First-principles data

- orthorhombic Cr2ThB6 [No. 71], -3% uniaxial strain along [001], other dimensions held: r²SCAN mean NN distance 1.922 angstrom, shortest Th–neighbor distance in the first coordination shell 2.818 angstrom, longest Th–X distance (X = first-shell neighbor) 3.510 angstrom
- tetragonal Cu2HfSc [No. 123], +1% uniaxial strain along [100], other dimensions held: GGA-PBEsol mean NN distance 2.767 angstrom, shortest Cu–neighbor distance in the first coordination shell 2.747 angstrom, longest Cu–X distance (X = first-shell neighbor) 3.368 angstrom
- trigonal ordered W0.75Mo0.25S1.5Se0.5 [No. 156], +3% uniaxial strain along [11-20], other dimensions held: PBE+D3(BJ) mean NN distance 2.425 angstrom, shortest W–neighbor distance in the first coordination shell 2.404 angstrom, longest W–X distance (X = first-shell neighbor) 2.540 angstrom
- TaSSe, nanosheet, on the lattice of MoSSe: r²SCAN mean NN distance 2.478 angstrom, separation of the outermost nuclei along the surface normal 3.300 angstrom, mean distance d_avg of the 6 nearest atoms from the Ta site 2.500 angstrom
- wurtzite magnesium oxide, +3.38% shear strain between [1-100] and [11-20]: GGA-PBEsol mean NN distance 1.972 angstrom, shortest O–neighbor distance in the first coordination shell 1.972 angstrom, longest O–X distance (X = first-shell neighbor) 1.993 angstrom
- trigonal Ga2AgLiO4 [No. 156], +2.4% uniaxial strain along [0001], other dimensions held: GGA-PBEsol mean NN distance 1.893 angstrom, shortest Li–neighbor distance in the first coordination shell 1.915 angstrom, longest Li–X distance (X = first-shell neighbor) 2.160 angstrom
- rhombohedral AlGaZnO4 [No. 160], +1.12% shear strain between [11-20] and [1-100]: GGA-PBEsol mean NN distance 1.923 angstrom, shortest Ga–neighbor distance in the first coordination shell 1.804 angstrom, longest Ga–X distance (X = first-shell neighbor) 2.051 angstrom
- In2PSb [R3m], on the lattice of In2PAs: GGA-PBEsol mean NN distance 2.531 angstrom, mean distance d_avg of the 4 nearest atoms from the Sb site 2.679 angstrom